Computed values

1. trigonal Se (P3_221, #154), under an applied pressure of 2 GPa: PBE+D3(BJ) (remark: doubtful: the gap is so narrow that the bands may be inverted) hole conductivity effective mass (directional harmonic mean) 0.132 m_e; vs experiment: Se (trigonal, P3121) at ambient pressure: hole mass = 1.4 m_e (density-of-states)
2. Ba3ZrHf2O9 (P4/mmm, #123): LDA (remark: doubtful) hole conductivity effective mass (directional harmonic mean) 1.191 m_e
3. GaN (P63/mmc): optB88-vdW (remark: doubtful) hole conductivity effective mass (directional harmonic mean) 1.610 m_e; vs experiment: GaN (wurtzite, P63mc): hole mass = 0.8 m_e
4. MgSnZn2O4 (P-42m, #111): GLLB-SC (remark: doubtful) hole conductivity effective mass (directional harmonic mean) 2.035 m_e
5. tetragonal ZrO2: GLLB-SC (remark: doubtful) hole conductivity effective mass (directional harmonic mean) 2.169 m_e
6. WMoS4, ultrathin sheet, uniaxial strain εyy = -1%, y in-plane and ⊥ shortest lattice vector: PBE hole conductivity effective mass (directional harmonic mean) 0.507 m_e
7. YGaN2 (Pmc2_1, #26), keeping the InGaN2 lattice: PBEsol (remark: doubtful) hole conductivity effective mass (directional harmonic mean) 2.598 m_e
8. YLuTa2O8 (P2, #3): PBE hole conductivity effective mass (directional harmonic mean) 1.792 m_e
9. Li2TaNbO6 (R3, #146): PBEsol hole conductivity effective mass (directional harmonic mean) 2.119 m_e
10. ZrSi7C8 (Pm, #6): PBE (remark: doubtful) hole conductivity effective mass (directional harmonic mean) 1.392 m_e
11. NaLi2F3 (P2/m, #10), (010) plane strained biaxially by +1%, remaining dimensions unchanged: PBE (remark: doubtful) hole conductivity effective mass (directional harmonic mean) 2.687 m_e
12. BeHgZn2Te4 (C2, #5), biaxial ε∥ = +2.4%, (001) plane: GLLB-SC hole conductivity effective mass (directional harmonic mean) 0.210 m_e
13. Ge4STe3 (Pm, #6), biaxial ε∥ = +4.5%, (010) plane: r2SCAN+rVV10 hole conductivity effective mass (directional harmonic mean) 0.186 m_e, ⟨σ∥⟩ (tension positive) 1.096 GPa
14. ZnSnO2 (P4mm, #99): LDA hole conductivity effective mass (directional harmonic mean) 1.353 m_e
15. SnHf2N4 (Imma, #74): PBE hole conductivity effective mass (directional harmonic mean) 0.587 m_e
16. Zn2ScAl3O8 (R-3m, #166): PBE hole conductivity effective mass (directional harmonic mean) 1.391 m_e
17. Na4SnS4 (P-42_1c, #114), +2% uniaxial strain parallel to [110]: PBEsol+D3(BJ) hole conductivity effective mass (directional harmonic mean) 1.062 m_e
18. HfZrSi2O8 (Cmm2, #35): LDA hole conductivity effective mass (directional harmonic mean) 2.181 m_e
19. TaNb2VO10 (Pm), +1.5% uniaxial strain along [100]: r2SCAN+D3(BJ) (remark: doubtful) hole conductivity effective mass (directional harmonic mean) 2.041 m_e
20. La3Y3TaNbSe14 (P1, #1): PBEsol (remark: doubtful) hole conductivity effective mass (directional harmonic mean) 0.464 m_e
21. YLuO3 (P3m1, #156), biaxial ε∥ = -3%, (0001) plane: LAK hole conductivity effective mass (directional harmonic mean) 0.961 m_e, E(ε) − E(0) 25.40 meV per atom, ⟨σ∥⟩ (tension positive) -10.28 GPa
22. GaAlPSb (R3m): PBE hole conductivity effective mass (directional harmonic mean) 0.137 m_e
23. Sn2GeSiO8 (Cmm2): PBE hole conductivity effective mass (directional harmonic mean) 1.569 m_e
24. Hf3Si3N8 (C2, #5): PBEsol (remark: doubtful) hole conductivity effective mass (directional harmonic mean) 1.331 m_e
25. TaNb2AsO10 (Pm), at 2.5 GPa: GLLB-SC (remark: doubtful) hole conductivity effective mass (directional harmonic mean) 7.427 m_e
26. KYSn2O6 (Amm2), at 2.5 GPa: GLLB-SC hole conductivity effective mass (directional harmonic mean) 1.997 m_e
27. Sb2O3 (Fdd2): r2SCAN hole conductivity effective mass (directional harmonic mean) 1.056 m_e
28. Ga6AlP3As4 (R3m, #160): RPBE hole conductivity effective mass (directional harmonic mean) 0.201 m_e
29. ScIn3O6 (R3, #146), -2% uniaxial strain parallel to [11-20]: LDA (remark: doubtful) hole conductivity effective mass (directional harmonic mean) 1.803 m_e
30. YScGaN3 (I4mm, #107): PBEsol (remark: doubtful) hole conductivity effective mass (directional harmonic mean) 0.394 m_e
31. NaLiY2Te4 (Cm, #8): r2SCAN hole conductivity effective mass (directional harmonic mean) 0.328 m_e
32. BaCaHf2O6 (I-42m): PBE (remark: doubtful) hole conductivity effective mass (directional harmonic mean) 1.317 m_e